An In atom (bonded to 6 O at 2.14 to 2.28 Å) in amorphous In-Ga-Zn oxide (In:Ga:Zn = 2:1:1) (defect-free, quenched sample 2) was studied in LAK on r²SCAN geometries (remark: such values missed their lab check, which had only other elements; a learned potential made the glass), where its C_Q(¹¹⁵In) equals 122 MHz.

Within HSE06 on r²SCAN geometries, a Zn atom (bonded to 3 O at 1.86 to 1.96 Å) in low-density amorphous InGaZnO4 (4.75 g/cm³) (defect-free, quenched sample 4) (remark: such values missed their lab check; a learned potential made the glass) is found to have a nuclear quadrupole coupling constant C_Q of ⁶⁷Zn of 50.4 MHz.

Within harmonic transition-state theory on rev-vdW-DF2, the reaction cyclo[CH2CH2CH2CH2CH]* → cyclo[CH2CH2CH2CHCH]* + H* on Co/Si-terminated CoSi(100) (remark: this method missed its lab check on barriers) is found to have a log10 of the rate constant of the forward reaction in s⁻¹ at 200 °C of 8.6, a log10 of the rate constant of the forward reaction in s⁻¹ at 300 °C of 9.4, a log10 of the rate constant of the forward reaction in s⁻¹ at 400 °C of 10.0 and a log10 of the site-normalized backward rate constant in s⁻¹ at unit coverages, 300 °C of 7.9.

a slab model of the orthorhombic Pca21 Hf0.5Zr0.5O2 (001) surface (free-standing, 2 cation layers) (polar axis c, Hf and Zr in alternate planes, with 1 × (F⁻ added on the positive face and O replaced by F on the negative face) per 26 Å² cell) was studied in r²SCAN+rVV10 (remark: not checked against measurements; it may have no barrier to the lower form; only metastable), where its average nearest-neighbour bond length in cation plane 1 starting from the polarisation's positive face equals 2.033 angstrom and its average nearest-neighbour bond length in cation plane 2 starting from the polarisation's positive face equals 2.096 angstrom.

gaseous C3H6 (name: propene) was studied in r²SCAN-D4//ωB97X-D3(BJ) (remark: this method's mean absolute error is over its lab check's limit), where its vertical ionization energy equals 9.66 eV.

Within ωB97M-V//ωB97X-D3(BJ), the gas-phase dissociation c-C4H2F6⁻ (much stretched) → C4H2F5⁻ (SMILES F[C]1CC(F)(F)C1(F)F) + F (parent molecule: 1,1,2,2,3,3-hexafluorocyclobutane) (remark: not checked against measurements; the ion is at best metastable) is found to have a ΔE_diss(0 K) of 2.98 eV.

3C-SiC:Al (F-43m, 1.56% of Si sites, [Al] = 7.6×10²⁰ cm⁻³) (periodic array of neutral dopants, at the undoped r2SCAN lattice, no spin-orbit coupling) was studied in HSE06 on r²SCAN geometries (remark: not checked against measurements), where its energy of the VBM above the Fermi level for the undoped host at the same hole concentration, assuming rigid bands equals 0.099 eV and its DOS(EF) of the pristine host under equivalent rigid-band hole doping equals 1e+22 per eV per cm³.

(cyclopentadienyl)tris(dimethylamido)hafnium adsorbed on a full inhibitor layer of butanoic acid (bound by nPrCOOH + OH* → C4H7O2* + H2O; 3.4 per nm²), less one molecule per cell, on a-SiO2 (4.1 OH/nm²) (1.45 nm² cell, gas at 10 Pa) was studied in transition-state theory on HSE06-D3(BJ)//r²SCAN+rVV10 (remark: not checked against measurements; one patch of a glass that a learned potential made; the slab has a lower form; with estimated vibrations), where its log10 θeq of the intact molecule at 250 °C, neglecting reactions equals -4.5.